Compound	Case	Functional	Remark	Reactive adsorption energy from the gas (negative if exothermic) [eV]
RuO4 adsorbed on Si(111), with one Cl on each top Si atom	coverage 0.87 per nm², reacted: split into RuO2Cl (with Cl from the surface, on Si) and 2 × O (on Si), 2 Ru-O bonds opened	rev-vdW-DF2//r2SCAN+rVV10	not checked against measurements; other products may be lower	-4.33
SiH₂Cl₂ adsorbed on AlN(0001) with OH on 3/4 of the top Al atoms and H₂O on the remaining 1/4	coverage 1.00 per nm², reacted: split into SiH2Cl (on O) and Cl (unbound), 1 Si-Cl bond opened	HSE06-D3//r2SCAN+rVV10	not checked against measurements; the slab has an unscreened polarization field; the surface is metastable, as it has a lower form; other products may be lower	-1.43
F2 adsorbed on chlorinated rutile TiO2(110), with 2.6 terminal Cl and 2.6 bridging Cl per nm²	coverage 0.87 per nm², reacted: split into 2 × F (on Ti), 1 F-F bond opened	rev-vdW-DF2//r2SCAN+rVV10	not checked against measurements; depends on the slab's thickness; other products may be lower	-5.14
InMe3 adsorbed on GaN(0001), with H on three in four of the top Ga atoms	coverage 0.95 per nm², reacted: split into InCH3 (on Ga), CH3 (on Ga) and CH4 (with H from the surface, unbound), 2 In-C bonds opened	RPBE-D3//r2SCAN+rVV10	not checked against measurements; the slab has an unscreened polarization field; other products may be lower	-2.72
acetic acid adsorbed on bare tetragonal SrTiO3(001), SrO-ended	coverage 0.83 per nm², reacted: split into C2H3O2 (on Sr) and H (on O), 1 O-H bond opened	rev-vdW-DF2//r2SCAN+rVV10	the real surface's reconstruction is left out; other products may be lower	-2.41
H₂ on clean β-Si₃N₄(0001)	coverage 0.67 per nm², reacted: split into H (on N) and H (on Si), 1 H-H bond opened	ωB97M-V//r2SCAN+rVV10	not checked against measurements; the surface is metastable, as it has a lower form	-2.27
ZnEt2 adsorbed on bare amorphous HfO2	coverage 0.84 per nm², reacted: split into ZnC2H5 (on O) and C2H5 (on Hf), 1 Zn-C bond opened	r2SCAN+rVV10	not checked against measurements; one small patch, and a learned potential made the glass; other products may be lower	-2.21
TaCl5 adsorbed on bare TiN(111), ending in Ti	coverage 1.08 per nm², reacted: split into TaCl3 (on Ti) and 2 × Cl (on Ti), 2 Ta-Cl bonds opened	rev-vdW-DF2	the same calculation in r2SCAN+rVV10 missed its lab check; other products may be lower	-7.81
SiH(NMe2)3 adsorbed on Ge(100)-(2×1), with one OH and one H on each dimer, and every OH on the same side of the row	coverage 0.78 per nm², reacted: SiC6H20N3O (with OH from the surface, unbound), 1 Si-H bond opened and 1 N-H bond formed	ωB97M-V//r2SCAN+rVV10	not checked against measurements; other products may be lower	-1.43